Calculated properties

With DFT (r2SCAN), we obtain for ordered LiSn0.5Ge0.5S2 (space group I-42m) a volume of 20.4 Å³/atom.